| Formula | Space group | System | Method | Result |
|---|---|---|---|---|
| Sr4Pd3AuZn4 | Pm | - | HSE06 | density of states within about 0.4 eV of the Fermi energy 0.387 states/eV per atom; ΔH_mix relative to SrPdZn (Pnma) and SrAuZn (Pnma) 3.392 meV per atom |
| Sn2TiZr5 | Pm, monoclinic | - | PBEsol | density of states within about 0.4 eV of the Fermi energy 0.980 states/eV per atom; ΔH_mix relative to Ti3Sn (Pmmn) and Zr3Sn (Pmmn) 16.91 meV per atom |
| Pd9GaSn2 | P4/mmm | Zn substituting for Pd (site 4 of 4), 2.78% Zn | r²SCAN | density of states within about 0.4 eV of the Fermi energy 0.410 states/eV per atom |
| HfTiTaPd | P4mm | W substituting for Ti, 1 in 8 | HSE06 | density of states within about 0.4 eV of the Fermi energy 0.694 states/eV per atom |
| GaZn3Ba | I4mm, tetragonal | neutral Zn self-interstitial (Zn_i), calculated in a cell of 25 atoms | HSE06 | density of states within about 0.4 eV of the Fermi energy 0.355 states/eV per atom |
| GaTi3O6 | R3, rhombohedral | - | rMS-RPBEl | density of states within about 0.4 eV of the Fermi energy 0.349 states/eV per atom; spin polarization P close to the Fermi level 84.42 %; maximum atom-resolved spin moment 1.064 μB |
| CrZr10Sb4As | C2, monoclinic | neutral Sb self-interstitial (Sb_i), calculated in a cell of 32 atoms | r2SCAN+SOC | density of states within about 0.4 eV of the Fermi energy 0.694 states/eV per atom |
| manganese aluminum | Pm-3m, cubic | Be substitutional on Mn (Be_Mn), 25% Be-doped | HISS | density of states within about 0.4 eV of the Fermi energy 0.232 states/eV per atom; spin polarization P close to the Fermi level -27.49 %; total magnetization of the cell 10.36 μB; maximum atom-resolved spin moment 3.855 μB |